Calculated properties

TPSS run on pre-perovskite lead titanium oxide (I4/m) finished: calculated smallest direct gap = 2.314 eV